Simulation summary

formula  symmetry  case  method  remark  result
lanthanum scandium nickel silicide (LaScNi2Si2)  P-3m1  (11-20) facet, 4.1 Å slab  HISS  -  computed bandgap energy 0.0 eV
A15 Mo3Si  Pm-3n  La substituting for Mo, 1 in 24  GGA-PBEsol  -  electronic density of states near the Fermi level (within about 0.4 eV) 0.517 states/eV per atom
vanadium tungsten silicide (V2WSi2)  P4/mbm  Ge replacing Si, 1/12 substitution  HSE06  -  electronic density of states near the Fermi level (within about 0.4 eV) 0.492 states/eV per atom
skippenite (Bi2Se2Te)  R-3m  P replacing Se, 1/14 substitution  r2SCAN+D3(BJ)  -  lattice parameter along the a axis 4.220 Å; length of lattice vector c 29.68 Å; avg. dopant–NN distance (3 neighbors) 2.734 Å; volume change per atom -1.653 %
Pb2CdSTe2  P-3m1  -  r2SCAN+rVV10  -  E_form -0.5 eV per atom
BaSrPt2Ga2  P-3m1  (11-20) surface, 6.5 Å film  PET-OMAD-S (machine-learned potential)  -  γ_surf 0.8 J/m2
intermetallic NiAl5(110)  P4/mmm  9.9 Å slab  HISS  -  computed bandgap energy 0.0 eV
Br1 C4 I1 K2 N4  C2/m  -  SCAN  -  average electron effective mass 1.38 m_e
WRh7  Fm-3m  neutral B interstitial, 32-atom cell, Rh-rich  PET-MAD-S 1.6 (machine-learned potential)  -  formation energy -0.2 eV
SrAg2Te2  P-3m1  (10-11) surface, 10.6 Å film  HISS  -  E_vac − E_VBM 5.0 eV
intermetallic La3Cu4Al4  I-42m  Au replacing Cu, 1/12 substitution  HSE06  -  substitution energy -1.1 eV
barium copper bismuth oxide (Ba2CuBiO6)  I4/mmm  neutral O vacancy defect (site 1 of 2), 40-atom simulation cell, with respect to the elemental phases  GGA-PBEsol  -  formation energy 0.5 eV
lithium barium gallium phosphide (LiBaGaP2)  C2/m  (100) facet, 21.6 Å slab  HSE12  doubtful: it includes the strain energy of another functional's geometry  γ_surf 0.9 J/m2
CN5H4Cl  Cc  -  GGA-PBEsol  -  computed largest energy gap near the Fermi level 3.695 eV; computed energy gap between occupied and unoccupied states 3.695 eV
potassium mercury chloride (K2HgCl4)  C2/m  (010) facet, 10.4 Å slab  HSE06  -  E_vac − E_VBM 7.9 eV
intermetallic Ti2Sn  P6_3/mmc  Bi replacing Ti (11-fold site), 1/24 substitution  GGA-PBEsol  -  substitution energy 2.8 eV
intermetallic Sr3In7Ga4  P-1  -  r²SCAN  -  lattice parameter along the a axis 4.624 Å; b 9.066 Å; length of lattice vector c 9.512 Å
BaIrGaO6  P312  (11-20) surface, 10.4 Å film  LDA  doubtful: the gap is so narrow that the bands may be crossed or inverted  computed bandgap energy 0.0 eV
intermetallic SrMg2AuGa  I4mm  -  r²SCAN  -  E_form -0.5 eV per atom
3C-silicon carbide  -  Fe replacing Si, 1/27 substitution  PBEsol+DMFT  -  maximum dynamically screened moment of a d shell in the paramagnetic state 0.103 μB; largest instantaneous d-electron local moment 1.489 μB
SrCuSb  P63/mmc  Lu substituting for Sr, 25% Lu  r²SCAN  -  lattice parameter along the a axis 4.474 Å; length of lattice vector c 8.568 Å; avg. dopant–NN distance (12 neighbors) 3.083 Å; volume change per atom -5.390 %
intermetallic Ta2MoPt5  Cmmm  -  GGA-PBEsol  -  cell volume per atom 15 Å^3/atom
intermetallic Mn2FeAl3(110)  P4/mmm  4.0 Å slab  SevenNet-0 (machine-learned potential)  -  γ_surf 1.7 J/m2
cesium iridium sulfide (CsIrS2)  P6_3/mmc  -  r²SCAN  -  E_form -0.8 eV per atom